DFT (PBEsol) gives monoclinic ordered Mg0.125Hg0.125Zn0.75S0.5Te0.5 (Pm, monoclinic) an enthalpy of mixing ΔH_mix from the R3m end members MgZn3S2Te2 and HgZn3S2Te2 of -2.380 meV per atom.